Calculations on a (100) thin film of Ru4Ni3 (~8 Å thick ({221} of the parent cubic lattice), outermost Ru replaced by Ir) with DFT (LDA) yield a theoretical band gap of 0.00 eV.

With DD-r2SCANH, we obtain for orthorhombic MgSiO3 perovskite a theoretical widest gap near the Fermi level of 10.07 eV and a theoretical gap between filled and empty levels of 10.07 eV. Measurements on MgSiO3 (enstatite, Pbca) find a band gap of 8.8 eV (300 K, normal-incidence specular reflectance).

With hybrid DFT (HSE06), we obtain for a (010)-oriented surface of ordered Cd0.4Zn0.6Se0.4Te0.6 (Cm, #8) (film thickness 8.6 Å) a mean distance to the nearest neighbour of 2.544 Å, a distance between the film's outermost nuclei of 7.055 Å and a shortest distance between two atoms of 2.404 Å.

With DFT (PBEsol), we obtain for MnBi2Te4 (P-1, #2) (remark: not the ground state) a theoretical gap between filled and empty levels of 0.000 eV.

With DFT (PBEsol), we obtain for a (010) film of Co2Ni3As2 (about 11 Å thick (on the ordered crystal's own axes)) a net magnetic moment of 0.28 μB/atom.

Calculations on ordered Cd0.2Hg0.8Se0.6Te0.4 (Imm2, #44) with Stillinger-Weber (force field) yield a bulk modulus of 47 GPa.

With GAM, we obtain for Nb2RuTe4 (C2/m) a density of states within about 0.2 eV of the Fermi level of 0.521 states/eV per atom.

Calculations on Si replacing Ga (next to 2 N) in Ga4NAs3 (Amm2, #38) (1 of 16 replaced) with hybrid DFT (HSE06) yield a density of states within about 0.4 eV of the Fermi level of 0.079 states/eV per atom.

Calculations on a (010)-oriented surface of Sr2CaAu (Pnma, #62) (film thickness 20.6 Å) with DFT (PBEsol) yield a density of states within about 0.2 eV of the Fermi level of 0.902 states/eV per atom.

Calculations on a neutral O vacancy (next to 1 Ge and 2 Si) in GeSiO4 (P-421m) (24-atom cell, from the pure elements) with SevenNet-l3i5+D3(BJ) (machine-learned potential) yield a formation energy of 5.02 eV.

Calculations on Cu replacing Fe (site 2 of 3) in Fe3Pt4Ni (Pmma, #51) (1 of 12 replaced) with PET-OMat-S (machine-learned potential) yield a substitution energy of 0.09 eV.

Calculations on neutral La on the Sn site in La5AgSn2 (I4/mmm, #139) (periodic cell with 32 atoms) with DFT (r2SCAN) yield a mean outward shift of the defect site's first shell of neighbours of 0.058 Å and a largest shift of a host atom of 0.152 Å.

With hybrid DFT (HSE06), we obtain for PbHgZn2Te4 (Pmm2, #25) a theoretical widest gap near the Fermi level of 1.243 eV and a theoretical gap between filled and empty levels of 1.243 eV.

Calculations on Pt7ZnCu (P312, #149) with HSEsol yield a density of states within about 0.4 eV of the Fermi level of 0.575 states/eV per atom and an energy of mixing from Pt7Cu2 and Pt7Zn2 in the P-31m structure of -16.05 meV/atom.

With DFT (r2SCAN), we obtain for Pd replacing In in Ti2InN (P63/mmc, #194) (1 of 8 replaced) a substitution energy of -0.45 eV.

With r2SCAN+D4+SOC, we obtain for a neutral Ga monovacancy (site 1 of 2) in ordered LaGa0.8Al0.2 (P4/mmm, #123) (40-atom cell, chemical potentials of the pure elements) a formation energy of 1.40 eV.

With r2SCAN+D3(BJ)-ATM, we obtain for Hf3Ti3GeSi2 (P-62m) a volume of 17.1 Å³/atom.

Calculations on CaRuRhC2 (I-4m2, #119) with DFT (PBEsol) yield an elastic constant C33 of 142.3 GPa, an elastic constant C44 of 13.81 GPa and a Poisson's ratio (Hill average) of 0.313.

Calculations on the (100) surface of V5Al3 (I-4m2) (3.7 Å film) with DFT (r2SCAN) yield a surface energy of 2.36 J/m2.

Calculations on ordered Hf2NiAs0.25P0.75 (Cm, #8) with hybrid DFT (HSE06) yield a density of states within about 0.4 eV of the Fermi level of 0.418 states/eV per atom and an energy of mixing from Hf2NiP and Hf2NiAs in the P21/m structure of 2.287 meV/atom.

Calculations on a neutral Ga self-interstitial in In5GaP2Sb4 (Pmm2, #25) (24-atom cell, chemical potentials of the pure elements) with DFT (LDA) (remark: doubtful: it includes the strain energy of another functional's geometry) yield a formation energy of 0.90 eV.

With GAM, we obtain for a (010)-oriented surface of TiWNi2Si2 (P21/m, #11) (film thickness 9.0 Å) (remark: doubtful: it includes the strain energy of another functional's geometry) a surface energy of 3.27 J/m2.

With DFT (r2SCAN), we obtain for Nb4GeC2Sb (P-6m2, #187) a density of states within about 0.2 eV of the Fermi level of 0.502 states/eV per atom.

Calculations on a (010)-oriented surface of Ni5Ge (Cmmm, #65) (film thickness 10.4 Å) with DFT (PBEsol) yield a surface energy of 2.70 J/m2.